According to r²SCAN, a CuInP2S6-type monolayer of CuAlP2S6 (relaxed from a polar start, dipole pointing up) (remark: the same calculation in r2SCAN+rVV10 missed its lab check; another form is lower than the polar one) has a vertical position of the mobile cation relative to the layer centre (positive up) of 1.299 Å.